First-principles data

Ti4Ir5Cu intermetallic [P4/mmm, tetragonal] was studied in r²SCAN, where its Ti 3d PDOS at E_F (states/eV/Ti atom) equals 0.75, its Ir 5d PDOS at E_F (states/eV/Ir atom) equals 0.61 and its Cu 3d PDOS at E_F (states/eV/Cu atom) equals 0.059.

the sodium iron aluminum oxide Na2FeAlO4 [P2/m, monoclinic] was studied in HSE, where its theoretical band gap equals 3.08 eV.

the magnesium zirconium antimonide MgZr6Sb2 [P-62m, hexagonal] was studied in r²SCAN, where its V_zz(Mg) equals -0.44 ×10²¹ V/m², its quadrupole asymmetry parameter for magnesium equals 0.00, its Mg quadrupolar coupling magnitude equals 2.14 MHz, its highest Mg NQR frequency equals 0.642 MHz, its V_zz(Sb) equals 5.11 ×10²¹ V/m² and its quadrupole asymmetry parameter for antimony equals 0.00.

Within r²SCAN, YPd4In6 intermetallic [I-42m, tetragonal] is found to have a mean imaginary part of the interband dielectric function from 800 to 2500 nm of 32.